crystal, space group, functional, hole mass (harmonic mean over directions) [m_e]
La2LuScO6, P-6m2, LDA, 2.241